First-principles data

With PBEsol, we obtain for randomly distributed substitutional Si on Ti sites in hexagonal titanium (space group #194) (12.0 per 100 lattice sites) a calculated density of 4.70 g/cm3 and a volume dilatation referred to a perfect lattice of as many sites (uncertain by no less than 0.5 percentage points) of -4.0 %. Calculations on Y,Ce-codoped m-HfO2 (P21/c), 12.5% Y and 6.25% Ce per cation site, compensating V_O on 3.12% of O sites (stress-free, one quasi-random Hf26Y4Ce2O62 cell) with r2SCAN+rVV10 yield a mean Bader net atomic charge on yttrium of 2.25 e, a mean Bader net atomic charge on hafnium of 2.71 e, a mean Bader net atomic charge on cerium of 2.40 e and a mean Bader net atomic charge on oxygen of -1.36 e. Calculations on the reaction N-H* + SiH3Cl → N-SiH3* + HCl on amorphous Si2N2O (1.7 NH2/nm², 3.4 OH/nm², 3.4 NH/nm²) (1.18 nm² cell) with r2SCAN+rVV10 (remark: not checked against measurements; its edge-sharing tetrahedra may be unusually reactive; one patch of a glass that a learned potential made; the slab has a lower form) yield a net reaction energy with reactants and products at infinite separation of 0.39 eV. With RPBE ΔSCF on r2SCAN+rVV10 geometries, we obtain for a C atom (in CH3; bonded to 3 H, and to 3 Co of the surface) of the adsorbed product of the step SiMe3* → SiMe2* + Me* (earlier: SiMe3(NMe2) dissociates at its bond to NMe2) on uncovered (0001) face of cobalt (coverage 1.19 per nm²) (remark: its lab check passed, but had no case like this; the product may have lower forms) a binding energy of the C 1s photoemission line (zero at the Fermi level, calibrated using one measured line) of 283.98 eV. Calculations on an In atom (bonded to 5 O; 2.48 Å from the defect) at interstitial H (charge -1; as a hydroxyl; nearest metals In at 2.5 Å, In at 2.5 Å, In at 2.6 Å, Zn at 2.9 Å and Ga at 3.1 Å) in a-InGaZnO4 with HSE06 on r2SCAN geometries (remark: such values missed their lab check, which had only other elements; a learned potential made the glass; metals trap two of the electrons, and in HSE06 such forms are almost never as stable as charge +1; includes a lasting rearrangement of the glass; the sign means little, as η is near 1) yield a C_Q(¹¹⁵In) of 322 MHz. With RPBE, we obtain for the fcc Rh(111) / 4 atomic planes of CsCl-type NiAl(110) / fcc Rh(111) junction (listed from the bottom up, matched at 13:7:13 surface cells, strained by up to 1%, close-packed rows parallel, the two leads twinned) (remark: the same calculation in r2SCAN missed its lab check; an idealized interface) a work of adhesion between the NiAl and the upper Rh of 3.41 J/m2. With RPBE, we obtain for the Σ33 (714)[11-2] STGB in CsCl-type IrAl (remark: not checked against measurements) a work of separation, W_sep of 2.65 J/m2. With ωB97M-V//r2SCAN+rVV10, we obtain for ZnEt2 adsorbed on bare bixbyite Y2O3(111) (coverage 0.52 per nm², intact) (remark: not checked against measurements) an E_ads (negative for stable adsorption) of -1.93 eV. With r2SCAN, we obtain for substitutional Ti on the Ni site (TiNi) in CaF2-type nickel disilicide (remark: not checked against measurements) a triply degenerate eigenvalue of the elastic dipole tensor (> 0 for dilatation of the crystal) of 13.3 eV. With rev-vdW-DF2, we obtain for hydrogen abstraction from CH3CH2OH* by acac*, yielding CH3CH2O* and Hacac*, on Ni(111) (Hacac: acetylacetone (enol), acac: acetylacetonate) (remark: this method missed its lab check; a lower minimum lies just before the saddle) an E_act vs. separately adsorbed reactants of 0.11 eV. Calculations on cubic MgAg2In (space group #225) (r2SCAN structure) with r2SCAN with spin–orbit coupling + Boltzmann transport with a constant mean free path (remark: the same calculation in r2SCAN missed its lab check; the lattice has imaginary phonons at 295 K in one or more functionals) yield an apparent Hall density at T = 295 K based on the magnitude of the average RH of 2.64 ×10²² cm⁻³ and a ratio of Hall mobility to mean free path (in nm) at 295 K of 1.94 cm2/V·s. Calculations on substitutional Zn on the Si site (ZnSi) in beta-silicon nitride (charge -2) with PBEsol (remark: its small supercell probably lowers the symmetry) yield a smallest eigenvalue of the on-site force-constant matrix of Zn of 13.2 eV/Å², an intermediate principal on-site spring constant k_mid of zinc of 15.2 eV/Å² and a Zn self-force constant along the stiffest principal axis of 17.9 eV/Å². With r2SCAN, we obtain for a complex of fluorine with a Si dangling bond (back-bonded to 2 Si + 1 O) in the near-interface region of SiO2 on Si(001) (1.3 Å into the Si from interface 1) (remark: one site in one model; the site was built around H, so may be tight; a lower structure may be missing; not checked against measurements) a binding energy referenced to interstitial fluorine 7.0 Å inside the silicon (positive when bound, Fermi level at the silicon valence band edge) of 3.19 eV, a binding energy EB (reference: F interstitial 7.0 Å into the Si, EF = (EC + EV)/2 in Si, positive means bound) of 3.57 eV and a BE vs. interstitial F at depth 7.0 Å in Si (EF at Si CB edge, positive = bound) of 3.62 eV. With RPBE//rev-vdW-DF2, we obtain for MoI2 adsorbed on Mo(110) already carrying 10.7 N adatoms per square nanometre (1.12 nm² cell) (remark: the same calculation in rev-vdW-DF2 missed its lab check on clean surfaces; the surface itself rearranges; a bond is so stretched that an adsorbate may be little more than its pieces; an adsorbed state may be short-lived; the layer has a lower arrangement that the search missed) a ΔΔE_ads vs. clean surface (positive = weaker binding) of 0.45 eV. With r2SCAN, we obtain for an O atom (bonded to 4 Zn; 3.86 Å from the defect) at interstitial H (charge -1; as a hydroxyl; nearest metals Zn at 2.2 Å, In at 2.4 Å, Zn at 2.5 Å, In at 2.6 Å and Zn at 2.6 Å) in a-InZnO (In:Zn = 1:3) (remark: not checked against measurements; a learned potential made the glass; it may ionize in a larger cell; metals trap two of the electrons, and in HSE06 such forms are almost never as stable as charge +1; includes a lasting rearrangement of the glass; without the cell's charged background, about 0.2 eV higher per unit of positive charge; with the core hole its sign may differ) an O 1s binding energy shift without final-state effects, relative to the O average in the defect-free film of -0.17 eV and an initial-state ΔBE(O 1s) vs. the same atom without the defect of 0.19 eV. Calculations on the process e⁻ + CH2ClCH2Cl → CH2ClCHCl⁻ + H (DEA, gas phase, product anion as loosely associated fragments) (parent molecule: 1,2-dichloroethane) with ωB97M-V//ωB97X-D3(BJ) (remark: not checked against measurements) yield a thermochemical threshold at 0 K of 1.00 eV. Calculations on the first transition state in the aqueous cleavage of the Si-O bond of Si(OSiH3)2(CH3)-OSiH3 (a cluster model of a low-k organosilicate) by water (helped by NH3) (3 further explicit waters, etchant at 1 mol/L, associative path; at this point: Si-O forms and H transfer) with B3LYP-D4/C-PCM yield a Si–O_LG distance (LG: leaving group) of 1.682 angstrom, an imaginary frequency (absolute value) of 788 cm⁻¹, a r(Si–O, forming) of 1.902 angstrom and a ∠(incoming group···central atom–leaving group) of 87 deg. Calculations on the reaction N(g) → N(surface) on clean Ru(0001) surface after uptake of 15.9 N atoms/nm² (0.76 nm² cell) with RPBE//r2SCAN+rVV10 (remark: r2SCAN+rVV10 missed its lab check; a rebuilt layer, which a real surface needn't reach) yield a mean reaction energy between zero coverage and this coverage of -4.66 eV. Calculations on the gas-phase dissociative electron attachment e⁻ + IrCp(CO)2 → Ir(CO)2 + Cp⁻ with r2SCAN-D4//ωB97X-D3(BJ) (remark: not checked against measurements) yield a thermochemical threshold at 0 K of 2.39 eV. Calculations on a surface Ir atom (bonded to 9 Ir, and to Cl of the adsorbate; level with the adsorbate-free surface's top heavy atom; one of 5 alike) beside reacted GeCl4 (split into Cl3Ge (on Ir) and Cl (on Ir)) on uncovered (111) face of iridium (coverage 0.98 per nm²) with PBEsol ΔSCF on r2SCAN+rVV10 geometries (remark: its lab check passed, but had no case like this; other products may be lower) yield a binding energy of the Ir 4f7/2 photoemission line (zero at the Fermi level, calibrated using one measured line) of 60.50 eV and an Ir 4f7/2 CLS relative to the substrate component of -0.30 eV. Calculations on a Zn atom (bonded to 4 O; 3.93 Å from the defect) at an O vacancy (charge 0; the missing O was bonded to 1 In, 1 Ga and 1 Zn; nearest metals Ga at 1.4 Å, Zn at 1.5 Å, In at 2.8 Å, Ga at 3.3 Å and Zn at 3.5 Å) in amorphous InGaZnO_x (In/Ga/Zn molar ratio 1/1/4) with HSE06 on r2SCAN geometries (remark: such values missed their lab check; a learned potential made the glass) yield a C_Q (e²qQ/h) of ⁶⁷Zn of 14.8 MHz. With transition-state theory with Eckart tunneling on ωB97M-V//ωB97X-D3(BJ), we obtain for the gas-phase oxidative addition of HCl to RhCl3 to form RhHCl4 (remark: this method missed its lab check on rates; a ground state's spin is unsure; needs a change of spin, so may be far slower; may be far slower at low pressure; a path in another spin may be far faster) a log10 reaction probability per collision (100 °C, triplet channel, high-pressure limit) of -18.7, a log10 reaction probability per collision (200 °C, triplet channel, high-pressure limit) of -15.3, a log10 reaction probability per collision (300 °C, triplet channel, high-pressure limit) of -13.2 and a log10 reaction probability per collision (400 °C, triplet channel, high-pressure limit) of -11.6. With r2SCAN+rVV10, we obtain for InMe3 adsorbed on hydroxylated wurtzite ZnO(0001), with 5.6 bridging OH per nm² (coverage 0.92 per nm², intact) (remark: the slab has an unscreened polarization field; at best metastable, as a reacted form is lower in r2SCAN+rVV10; a bond of the surface opens) an adsorbate net charge from Bader analysis of -0.08 e and a vacuum-level change caused by the adsorbate of 1.37 eV. Calculations on α-quartz SiO2(0001) with 9.7 geminal silanols per nm², after replacing 0.7 OH per nm² by F (1.44 nm² cell) with rev-vdW-DF2//r2SCAN+rVV10 yield a shift of the vacuum level from the unmodified surface, relative to the potential deep in the slab of 0.01 eV. With PBEsol, we obtain for Rh(111)-supported Rh6 cluster (lowest heaped or upright form) a d_min(Rh-Rh) in the cluster of 2.48 angstrom, a nearest-neighbor distance to a surface Rh atom of 2.46 angstrom, a cluster charge by Bader (QTAIM) partitioning of 0.05 e, a net Hirshfeld spin moment of the cluster of 1.5 Bohr magnetons and a cluster adhesion energy referenced to the unrelaxed gas-phase cluster in its supported shape (positive means bound) of 14.06 eV. With PBE0-D3(BJ)//ωB97X-D3(BJ), we obtain for the gas-phase DEA channel CF3OCH3 + e⁻ → CH3OCF2⁻ (rearranged) + F (parent molecule: methyl trifluoromethyl ether) (remark: not checked against measurements) a thermochemical threshold at 0 K of 1.57 eV. Calculations on a two-atom system of uncharged C and Ni in free space (lowest electronic state found, head-on collision, by centre-of-mass energy) with scalar-relativistic ωB97M-V (remark: not checked against measurements) yield a r_min at 1000 eV of 0.3421 angstrom and a r_min at 3000 eV of 0.2119 angstrom. With r2SCAN+rVV10, we obtain for tetragonal-phase (P4mm) BaTiO3(001) with RuO2-terminated SrRuO3(001) top and bottom contacts shorted together (17 cation planes thick, ending in BaO, cubic perovskite SrRuO3 strained to fit the film, abrupt single-domain model, with Pb in place of all the outermost cations at its top interface, polarized away from the top interface, at the interface that the polarization points toward) (remark: not checked against measurements) an areal density of Ba(film)–Ru(electrode) contacts of 25.4 per nm², a shortest contact distance between film Ba and electrode Ru atoms of 3.41 angstrom, a ⟨d⟩ of Ba(film)–Ru(electrode) contacts of 3.41 angstrom, an areal density of Ba(film)–Sr(electrode) contacts of 6.4 per nm², a shortest contact distance between film Ba and electrode Sr atoms of 3.92 angstrom and a ⟨d⟩ of Ba(film)–Sr(electrode) contacts of 3.92 angstrom. Calculations on an O vacancy near the interface of amorphous Al2O3 on bixbyite In2O3(001) (1.2 Å into the amorphous Al2O3 from interface 1, at a site bonded to 2 Al + 1 In) with TASK (remark: one site in one model; shallow levels aren't counted; a lower structure may be missing) yield a stable charge state across the band gap of bixbyite In2O3 of 2 e. Calculations on an N atom (bonded to 2 H and C) of gaseous (3-aminopropyl)triethoxysilane (APTES) (isolated molecule) with r2SCAN+rVV10 yield an internuclear distance of the nitrogen-hydrogen bond of 1.01 angstrom and an internuclear distance of the nitrogen-carbon bond of 1.47 angstrom. With harmonic transition-state theory on optB88-vdW//rev-vdW-DF2, we obtain for the reaction RuO2* → RuO* + O* on Al-terminated RuAl(100) precovered with 20.5 O per nm² (1.07 nm² cell) (remark: the same calculation in rev-vdW-DF2 missed its lab check on clean surfaces' barriers; the layer has a lower arrangement that the search missed; the surface itself rearranges; the layer rearranges into a higher form than its reference, and a lower one may exist; may include a further rebuilding of the surface; no saddle, and the path may rise further) a log10(reaction probability per collision from the gas) at 300 °C, site blocking by the layer ignored of -7.4. With scalar-relativistic ωB97M-V, we obtain for an isolated pair of neutral Be and Pb atoms (lowest electronic state found, relative to the separate atoms) (remark: not checked against measurements) an interatomic potential energy U(r) at r = 0.45 Å of 757.9 eV, an interatomic potential energy U(r) at r = 0.5 Å of 565.6 eV, an interatomic potential energy U(r) at r = 0.6 Å of 335.6 eV and an interatomic potential energy U(r) at r = 0.7 Å of 203.6 eV.